Simulation summary

Calculations on an O atom (neighbours Zn at 1.84 Å (which has 4 O), Zn at 1.90 Å (4 O), In at 2.09 Å (5 O)) in non-crystalline In-Zn oxide of metal composition In:Zn = 1:1 (defect-free, quenched sample 5, 1 eV broadening, energy scale calibrated to ZnO's measured peak) with r²SCAN with a full core hole (remark: not checked against measurements; a learned potential made the glass) yield an O K-edge absorption cross section at the 1st of 4 peaks of 0.80 Mb, a peak absorption cross section at the oxygen K edge (2nd peak out of 4) of 0.85 Mb, a σ_peak (O K-edge XAS, peak 3 of 4) of 0.56 Mb and an O K-edge absorption cross section at the 4th of 4 peaks of 0.33 Mb.
With ωB97M-V/SMD//B3LYP-D4, we obtain for the first intermediate in the aqueous cleavage of the Si-O bond of Si(OSiH3)(OH)2-OSiH3 (a cluster model of SiO2) by H3PO4 (2 further explicit waters, etchant at 1 mol/L, associative path; at this point: adduct) a WBI of the Si–O bond to the leaving group of 0.60, an intrinsic atomic orbital (IAO) charge on the Si center of 1.88 e and a charge of the departing O atom in the intrinsic atomic orbital basis of -1.04 e.
With HSE06 (relaxed in HSE06), we obtain for Cl on O's site in amorphous Ga-Zn oxide (Ga:Zn = 1:5) (mean over sites, Fermi level at the conduction band minimum, against ½Cl2 and ½O2) (remark: a learned potential made the glass; not checked against measurements) an E_form, charge state +1 of 1.73 eV.
Calculations on a niobium-on-hafnium substitution adjacent to a zirconium-on-hafnium substitution in m-hafnia (charge -1, spin 1, about C1 symmetry, nucleus: Nb with 7 O at 2.11 to 2.28 Å, part of the defect and with the most spin) with DD-PBE0 on HSE06 geometries (remark: transition-metal guests' couplings missed their lab check; the orbital term is left out, and may be large) yield a dipolar ⁹³Nb hyperfine coupling T (A∥ = A_iso + 2T) of 26.1 MHz.
With rev-vdW-DF2, we obtain for subsurface N_i beneath Co/Si-terminated CoSi(100) (the most weakly bound atom of an adsorbed layer of 5.1 N atoms/nm² (4 per cell), with the others left on the surface, most stable site 2.15 to 4.3 Å deep) a z(N) − z(top atoms of clean surface) of -2.84 Å, a distance between N and the closest Si atom of 1.72 Å, a distance between N and the closest Co atom of 1.84 Å, a distance between N and its nearest N neighbour in the adsorbed layer of 4.30 Å and an AIM atomic charge q_N of -1.83 e.
With r²SCAN+rVV10, we obtain for antipolar Pbca Hf₀.₅Zr₀.₅O₂ co-doped with 6.25% Al and 6.25% Gd on the cation sublattice and charge-compensated by 3.12% vacancies on the O sublattice (stress-free, one quasi-random Hf14Zr14Al2Gd2O62 cell) (remark: not checked against measurements) an energy relative to the polar orthorhombic Pca2_1 phase of -18.1 meV per formula unit.
With LDA on r²SCAN+rVV10 geometries, we obtain for an unsupported 5-cation-layer Hf₀.₅Zr₀.₅O₂ (101) slab cleaved from the tetragonal P42/nmc phase (indexed on a 3.6 × 3.6 × 5.2 Å cell, Hf and Zr in alternate planes, with 5 H2O taken up on each face per 45 Å² cell) (remark: the same calculation in r2SCAN+rVV10 missed its lab check; the bare film is only metastable; it may have no barrier to the lower form; only metastable) an adsorption energy per H₂O relative to the bare film (negative if favorable) of -1.401 eV.
Calculations on gaseous MoCl5(NiPr2) (name: pentachloro(diisopropylamido)molybdenum) with binary-encounter-Bethe (BEB) theory on G0W0 levels//ωB97X-D3(BJ) (remark: not checked against measurements; spin-contaminated) yield a σ_max (total electron-impact ionization) of 42.3 Å² and an E(σ_max) for electron-impact ionization of 70 eV.
Calculations on the cleavage of the Zr–O bond by H₃PO₄ in water for the Zr(OH)₃-OZr(OH)₃ cluster model of ZrO₂ (6 further explicit waters, etchant at 1 mol/L, a path on which the metal first binds the new group) with ωB97M-V/C-PCM//B3LYP-D4 (remark: this method missed its lab check; the metal has fewer neighbors than in many solids, so may react far more easily than its film; the metal may hold too few waters; ωB97M-V's barriers on metals are below measured ones; forms with a further bridge, which can be much lower, were left out) yield an effective activation Gibbs energy at 25 °C (maximum rise above the lowest preceding minimum, reactants and off-path minima included) of 83.0 kJ/mol and a log10 k (Eyring, per bond, k in s⁻¹, 25 °C, 1 M etchant) of -1.7.
With DFT-HSE06, we obtain for an interstitial phosphorus atom in orthorhombic yttrium trifluoride (remark: a lower state may be missing; a charge may not be stable; the carriers may be the host's own; the host's gap may be too narrow; this method missed its lab check) a transition level ε(-3/-4) measured from the VBM of 9.80 eV, a transition level ε(-3/-4) measured down from the CBM of 0.43 eV, a transition level ε(-4/-5) measured from the VBM of 10.00 eV and a transition level ε(-4/-5) measured down from the CBM of 0.22 eV.
With r²SCAN with a full core hole, we obtain for an O atom (neighbours In at 2.05 Å (which has 5 O), In at 2.08 Å (6 O), In at 2.12 Å (6 O); 3.73 Å from the defect) at an O vacancy (charge 0; the missing O was bonded to 2 In and 1 Ga; nearest metals Ga at 1.1 Å, In at 2.0 Å, In at 3.0 Å, Zn at 3.2 Å and In at 3.6 Å) in amorphous phase of InGaZnO₄ (270 K/ps quench) (1 eV broadening, energy scale calibrated to ZnO's measured peak) (remark: such values missed their lab check; a learned potential made the glass; includes a lasting rearrangement of the glass) an energy of the 5th of 5 peaks in the oxygen K-edge X-ray absorption spectrum of 545.5 eV.
With harmonic transition-state theory on optB88-vdW//rev-vdW-DF2, we obtain for the reaction MoO(OH)Br₂* + H* → MoOBr₂* + H₂O* on Mo/Si-terminated tetragonal MoSi₂(110) (remark: the same calculation in rev-vdW-DF2 missed its lab check on barriers; the saddle is only one stage's, and another may be higher; DFT didn't follow the whole path) a log10 of the site-normalized forward rate constant in s⁻¹ at unit coverages, 200 °C of -7.2, a log10 of the site-normalized forward rate constant in s⁻¹ at unit coverages, 300 °C of -3.7, a log10 of the site-normalized forward rate constant in s⁻¹ at unit coverages, 400 °C of -1.2 and a log10 of the backward rate constant in site⁻¹ s⁻¹ at 300 °C and unit coverages of 1.2.